Formula  Space group  System  Theory  Remark  Result
rutile titanium(IV) oxide  P42/mnm  Os-on-Ti substitution, M_tot = 3 μ_B at q = +1, M_tot = 2 μ_B at q = 0  r2SCAN  depends on the cell's size; the host also self-traps holes; such barriers missed their lab check, and real ones can be far lower  classical hole trapping barrier from configuration-coordinate potential energy curves, defect charge 0 before capture 0.21 eV
monoclinic HfO2  P21/c  vacancy of Hf next to a vacancy of O, on the O site with 3 Hf neighbours at a mean 2.08 Å, net spin 2 μB at charge +2 and 1 μB at charge +1  HISS  from an extrapolated curve; such barriers missed their lab check, and real ones can be far lower  classical barrier to electron trapping by the defect in charge state +2, from configuration-coordinate curves 2.21 eV
3C-SiC  F-43m  Co on Si's site, net spin 0 μB at charge +1 and 1 μB at charge 0  HSE06  a lower electronic state was found; from an extrapolated curve; such barriers missed their lab check, and real ones can be far lower  classical barrier to electron trapping by the defect in charge state +1, from configuration-coordinate curves 0.46 eV